At the RPBE on rescaled r2SCAN geometries level, one oxygen atom introduced into the amorphous Ta50Si20N30 structure (in one cell, at the most stable site, with nearby atoms Ta 2.06, Ta 2.16, Ta 2.16, Ta 2.17 Å away, without zero-point energy) (remark: not checked against measurements; a most stable site has a host atom moved to another place, and a lower one may have been missed; a learned potential made the glass) shows a solution energy E_sol at the lowest-energy site (per atom, referenced to triplet O2 gas) of -3.25 eV.

At the HSE06 ΔSCF on r2SCAN geometries level, a F atom occupying a C lattice site complexed with Si on the C site (F(C)–Si(C)) in 4H-CSi [P6_3mc] (4H polytype, charge +3, on the C site with 4 Si at 1.89 Å, atom: F with 2 Si at 1.81 to 1.99 Å, part of the defect) (remark: such values missed their lab check, which had only other elements) shows a ΔE_B(F 1s) relative to F_C (q = +1) of 1.13 eV.

According to HSE06 (partly with r2SCAN force constants) + T-matrix and Boltzmann transport, an Al atom occupying a Zr lattice site (Al(Zr)) in monoclinic O2Zr [P2_1/c] (charge -1, no free-carrier scattering, 1e20 defects/cm³, axes a < b < c) (remark: the same calculation in r2SCAN missed its lab check on dopants that give free carriers; the defect's scattering is probably a little low; the host's anharmonic force constants fit less well than usual) has a κ_ph (∥ b, T = 300 K) of 10.1 W m⁻¹ K⁻¹.

According to r2SCAN on r2SCAN+rVV10 geometries, a free-standing (110)-cut membrane of rutile-structured TiO2 (P42/mnm) comprising 6 cationic layers (2×1 cell, bare, doped with 1 Be for Ti and 1 O vacancy per 38 Å² cell, dopants in the second cation layer) (remark: not checked against measurements) has a solution energy (taking up wurtzite BeO and giving off rutile TiO2) of 2.176 eV per Be and a change in vacuum-level offset upon doping (face nearer the dopants minus far face) of 0.06 eV.